{"formula": "InP (indium monophosphide)", "case": "P on the In site (PIn), charge state 0, C_3v symmetry", "xc": "PBEsol at r²SCAN's lattice", "interatomic distance d_P–P from the defect P, averaged over 3 adjacent P atoms (single-k-point calculation, 64-site supercell) [Å]": 2.271}